Calculations on hexagonal Cr3 Rb1 Se3 (P63/m, no. 176) with r2SCAN meta-GGA yield a magnetic transition temperature from mean-field theory (MFT) of 914 K and a total magnon bandwidth W_mag of 207 meV.

With r2SCAN meta-GGA, we obtain for monoclinic Ge1 Mn1 O1 Te1 (P21/m, no. 11) a magnetic transition temperature from mean-field theory (MFT) of 383 K and a Curie-Weiss temperature θCW of -539 K.